First-principles data

A Si substitutional on Ga in triclinic In2GaAl3As6 (P1, #1) (on 1 of 4 sublattice sites) was studied in BEEF-vdW (remark: doubtful: it includes the strain energy of another functional's geometry), where its ΔE_sub equals 1.3 eV.
Within AK13, Sn substituting for Pb (site 1 of 3) in SrPb3Ti4O12 (Amm2) (1 in 6) is found to have a calculated width of the largest electronic gap close to E_F of 1.898 eV and a calculated highest occupied to lowest unoccupied eigenvalue gap of 1.898 eV.
Within DFT (PBEsol), the (110) tetragonal Ti3Cu2Ga surface (P4/mmm, #123) (film thickness 3.9 Å) is found to have a D(E) averaged from about 0.2 eV below to about 0.2 eV above E_F of 1.618 states/eV per atom.
Within DFT (PBEsol), the (010) orthorhombic CoSn4 surface (Ccce, #68) (film thickness 5.7 Å) is found to have a workfunction of 4.2 eV.
A neutral Sb vacancy (3-fold site) in KV3Sb5 (P6/mmm) (27-atom cell, from the pure elements) was studied in LAK (remark: doubtful: it includes the strain energy of another functional's geometry), where its ΔE_f equals 0.7 eV.
Within rev-vdW-DF2, the (100) orthorhombic Rh3Ga surface (Pmmn, #59) (film thickness 4.4 Å) is found to have a workfunction of 5.1 eV.
Within PBEsol+D3, rhombohedral ordered CdAl0.5In1.5O4 (R-3m, #166) (remark: doubtful: it includes the strain energy of another functional's geometry) is found to have a ΔE_f of -1.8 eV/atom.
the (10-10) trigonal Rh2Pd7 surface (P-31m, #162) (film thickness 16.3 Å) was studied in hybrid DFT (HSE06), where its calculated VBM–CBM gap equals 0.0 eV.
A S substitutional on Br (2-fold site) in orthorhombic InCdBr3 (Pnma, #62) (on 1 of 24 sublattice sites) was studied in revPBE0, where its calculated width of the largest electronic gap close to E_F equals 2.055 eV, its calculated highest occupied to lowest unoccupied eigenvalue gap equals 2.055 eV, its total spin moment m_s of the cell equals 1 Bohr magnetons and its largest single-site spin moment (m_max) equals 0.372 Bohr magnetons.
Within DFT (r2SCAN), Co substituting for Fe (site 1 of 2) in alpha-FeMoO4 (C2/m) (1 in 4) is found to have a total spin moment m_s of the cell of 15 Bohr magnetons and a largest single-site spin moment (m_max) of 3.724 Bohr magnetons.
the (100) monoclinic Sc5SiS5 surface (C2/m, #12) (film thickness 5.5 Å) was studied in BEEF-vdW (remark: doubtful: it includes the strain energy of another functional's geometry), where its E_surf equals 1.5 J/m^2.
triclinic NbV3S12 (P1, #1) was studied in MACE-MPA-0 (machine-learned potential) (remark: doubtful: it includes the strain energy of another functional's geometry), where its ΔE_f equals -0.6 eV/atom.